Calculated properties

1. Ir(111) with 1.0 Cl/nm² on the terrace, etch step *IrCl3 + *Cl → IrCl4(g) (the Ir is an adatom, and takes Cl from the terrace), 1.02 nm² cell: r2SCAN+rVV10 (remark: not checked against measurements) ΔE_rxn before desorption of the products -0.09 eV
2. Mo(C6H6)(CO)3/Mo(110): rev-vdW-DF2 (remark: this method missed its lab check) E_ads (negative if bound) -5.33 eV, formation energy taking Mo(s), CH4(g), H2O(g) and H2(g) as the reference states 6.96 eV
3. SiH2OH/t-MoSi2(112) (Si-terminated): RPBE//rev-vdW-DF2 (remark: the same calculation in rev-vdW-DF2 missed its lab check) E_f [H2O(g)/SiH4(g)/H2(g) reference] -0.84 eV
4. interstitial H in amorphous InGaZnO4: HSE06 (relaxed in HSE06) (remark: a learned potential made the glass; not checked against measurements; the RPA puts such levels lower in energy) SD over sites of the (+1/-1) CTL (hydridic H only at q = -1) 0.19 eV
5. the gas-phase dissociative ionization e⁻ + Co(CO)(NO)(OH2) → Co(CO)(NO) + H2O⁺ + 2 e⁻: B2GP-PLYP-D3(BJ)//ωB97X-D3(BJ) (remark: not checked against measurements) thermochemical onset at 0 K 12.94 eV
6. amorphous In-Ga-Zn oxide (In:Ga:Zn = 10:1:1), In atom (bonded to 6 O; to 5 O without the defect; 3.63 Å from the defect) at an O vacancy holding one H (charge -1; as H on metal; the missing O was bonded to 3 In; nearest metals In at 2.1 Å, In at 2.2 Å, In at 2.4 Å, Ga at 2.9 Å and In at 3.5 Å): r2SCAN (remark: such values missed their lab check, which had only other elements; a learned potential made the glass; it may ionize in a larger cell; metals trap two of the electrons, and in HSE06 such forms are almost never as stable as charge +1; includes a lasting rearrangement of the glass) C_Q(¹¹⁵In) 223 MHz, electric-field-gradient (EFG) asymmetry η 0.73
7. Si2N2O in non-crystalline form, one H2O molecule, at one cell's lowest site, centred 3.14 Å from the nearest atom of the undisturbed glass, closest contact H to N 2.48 Å: r2SCAN on r2SCAN+rVV10 geometries (remark: not checked against measurements; a learned potential made the glass; for the intact gas, which may also react with the glass) insertion energy (from the gas phase, negative when bound) -0.40 eV
8. ferroelectric LiNbO3, phosphorus dopant on an oxygen site (P_O): r2SCAN with HSE06 band edges (remark: an unsure finite-size correction; the host's gap is unsure; this method missed its lab check) (5+/3+) charge transition level above the VBM 3.02 eV, (5+/3+) charge transition level below the CBM 2.01 eV
9. (50-52) TB in WC-type MoP: r2SCAN (remark: not checked against measurements; a lower structure may exist; may depend on the cell's size) work of separation from the relaxed surface energies of the pristine crystal 2.82 J m-2
10. N at the coincidence interface of Cu(111) with two sheets of graphene, one solute atom per 0.66 nm², matched at 12:13 surface cells, rotated by 16.1°, graphene strained by -1.5% and -1.5%: r2SCAN+rVV10 (remark: the same calculation in r2SCAN missed its lab check; an idealized interface, with no sites tried inside the graphene) Rice-Wang strengthening energy per solute atom (positive = strengthening, negative = embrittling), solute remaining on the Cu surface -0.15 eV, change in the Griffith work of interfacial separation due to the solute (solute on the Cu fracture surface) -0.04 J m-2
11. amorphous SiO2 surface with an OH density of 4.1 nm⁻², reaction O-[C3H9Si]* + HfI4 → O-HfI3* + [C3H9Si]I at a full inhibitor layer of (dimethylamino)trimethylsilane (bound by SiMe3(NMe2) + H* → SiC3H9* + C2H7N; 2.8 per nm²), less one molecule per cell,, 1.45 nm² cell: HSE06-D3(BJ)//r2SCAN+rVV10 (remark: not checked against measurements; an unconfirmed saddle; one patch of a glass that a learned potential made; the slab has a lower form) ΔETS (vs. separated reactants) 1.29 eV, activation barrier from the adsorbed state 2.31 eV
12. clean copper (111) surface, reaction Hhfac → C5HF6O2* + H* (by C-H scission; Hhfac = hexafluoroacetylacetone (enol)), 0.88 nm² cell: r2SCAN+rVV10 qB(reacting Cu, TS) from Bader charge analysis 0.16 e, qB(reacting C, TS) from Bader charge analysis -0.20 e, qB(reacting H, TS) from Bader charge analysis -0.09 e
13. gas-phase dissociative electron attachment e⁻ + AlMe2(CH2Ph) → AlMe2⁻ + CH2Ph: ωB97M-V//ωB97X-D3(BJ) (remark: not checked against measurements) thermochemical onset at 0 K 2.22 eV
14. vacant O site in amorphous In–Ga–Zn oxide (In:Ga:Zn = 2:1:3), 162-atom sample no. 2: r2SCAN + transition-state theory (remark: a learned potential made the glass; not checked against measurements; corrected for the glass's own relaxation) log10 of the defect diffusion coefficient in cm²/s for charge state +2 at 100 °C -11.4, log10 of the defect diffusion coefficient in cm²/s for charge state +2 at 200 °C -9.1, log10 of the defect diffusion coefficient in cm²/s for charge state +2 at 300 °C -7.7, log10 of the defect diffusion coefficient in cm²/s for charge state +2 at 400 °C -6.7
15. the gas-phase ion-pair formation e⁻ + SeH(SiH3) → SeH⁻ + SiH3⁺ + e⁻: CCSD(T)//ωB97X-D3(BJ) (remark: not checked against measurements) thermochemical onset at 0 K 9.15 eV
16. Zn(CH3)2 + N2H4 → Zn(NH2NH)(CH3) + CH4 protolysis transition state in the gas phase, singlet path: ωB97X-D3(BJ) modulus of the imaginary frequency ω‡ 1542 1/cm, d(Zn–H) of the additional bond between the reactants 1.86 Å, Mayer bond order of the additional Zn–H bond between the two reactants 0.15, net charge of the first reactant fragment from Hirshfeld population analysis 0.07 e
17. amorphous Al2O3 surface with an OH density of 7.2 nm⁻², bis(tert-butylimido)bis(dimethylamido)molybdenum adsorbed on a full inhibitor layer of aniline (bound by aniline + OH* → C6H6N* + H2O; 4.5 per nm²), less one molecule per cell,, 1.11 nm² cell, gas at 10 Pa: transition-state theory on optB88-vdW//r2SCAN+rVV10 (remark: not checked against measurements; crowded by its periodic images; one patch of a glass that a learned potential made; the slab has a lower form; with estimated vibrations) log10(equilibrium coverage) of the molecularly adsorbed species at 250 °C, as a fraction of sites and with reactions neglected -5.7
18. gas-phase dissociation HfCp2(OMe)2 → HfCp2(OMe) + OCH3: r2SCAN-D4//ωB97X-D3(BJ) (remark: not checked against measurements) D_0 4.11 eV
19. adsorbate-free Ru(0001), gain peak (mostly the wag of NH2 bonded to N and Ru) in the infrared difference spectrum (after less before, reacting groups only, field normal to the surface, 20 cm-1 line width) of the step N2H4 → NHNH2* + H* (N2H4 dissociates at a bond to H), 1.0 nm² cell: r2SCAN+rVV10 (remark: such values missed their lab check in r2SCAN+rVV10; the product may have lower forms) harmonic vibrational wavenumber ν̃ 1060 1/cm
20. gas-phase reaction CH2ICHO → CH2CO + HI: ωB97M-V//PBE0-D3(BJ) (remark: not checked against measurements) enthalpy change for the reaction at 298 K 51.1 kJ/mol
21. gas-phase dissociative ionization e⁻ + nBuSH → nPr⁺ (rearranged) + CH2SH + 2 e⁻, parent molecule: 1-butanethiol: B2GP-PLYP-D3(BJ)//ωB97X-D3(BJ) (remark: not checked against measurements) thermochemical onset at 0 K 10.60 eV
22. InSb [F-43m, No. 216], intrinsic SF on (111), under 2% tensile biaxial strain in the plane: LDA on r2SCAN geometries −eΔφ across the fault, going toward the cation face (φ = electrostatic potential) 0.005 eV
23. amorphous In2O3, O atom (bonded to 4 In at 2.07 to 2.21 Å), defect-free, quenched sample 3: HSE06 on r2SCAN geometries (remark: such values missed their lab check; a learned potential made the glass; the sign means little, as η is near 1) NQCC C_Q for ¹⁷O 2.99 MHz
24. CH3C* -> CH2C* + H* on RhSi(011) with the MnP structure, Si-terminated, in the b < a < c setting: rev-vdW-DF2 (remark: not checked against measurements) energy of reaction with all species adsorbed separately -0.04 eV